HSE06 hybrid DFT predicts that the P vacancy in rhombohedral CdGaPS (R3m, rhombohedral) (remark: further charges may be stable) has a (3+/1+) transition level above the valence band of 0.68 eV, a (3+/1+) transition level below the conduction band of 1.45 eV, a (1+/0) donor level above the valence band of 1.36 eV, a (1+/0) donor level below the conduction band of 0.77 eV, a (0/1-) acceptor level above the valence band of 1.47 eV and a (0/1-) acceptor level below the conduction band of 0.66 eV.
HSE06 hybrid DFT gives tetragonal KSn₂Br₅(001) (I4/mcm, tetragonal) (terminated by half a plane of Sn₂Br, with 2 Br beneath, from the bulk band edges) a conduction band minimum below the vacuum level of 3.37 eV.
r2SCAN meta-GGA gives the neutral Ni vacancy in monoclinic NiPtSi₂ (P2₁/m, monoclinic) (Ni-rich) an E_f of 1.51 eV.
r2SCAN with HSE06 band edges predicts that monoclinic Sr₂Zr₃O₈ (C2/m, monoclinic) (remark: only lower bounds) has a p-type pinning energy E_pin(p) − E_VBM of 1.59 eV and an n-type doping limit below the CBM of -0.11 eV.
r2SCAN meta-GGA gives a random alloy of Ni₀.₅Co₀.₅Al (Pm3̄m, cubic) an avg. NN spacing (Ni–Al) of 2.48 Å and an avg. NN spacing (Co–Al) of 2.47 Å.
r2SCAN meta-GGA predicts that the neutral S vacancy in orthorhombic YPS (Pnma, orthorhombic) (S-rich growth conditions, 4c site at fractional coordinates (0.49, 0.25, 0.69)) has an unrelaxed defect formation energy of 4.12 eV and a net moment change of 0.0 Bohr magnetons.
r2SCAN meta-GGA predicts that tetragonal Mg₄Ag₃(103) (I4/mmm, tetragonal) (terminated by half a plane of Ag, with Mg, Mg, Ag and Ag beneath) has a surface energy of 1.08 J m⁻².
r2SCAN meta-GGA predicts that tetragonal NiRh₄Al₃(101) (P4/mmm, tetragonal) (terminated by half a plane of Al, with 2 Rh beneath) has an outward relaxation of surface Al atoms relative to the slab center of -0.26 Å.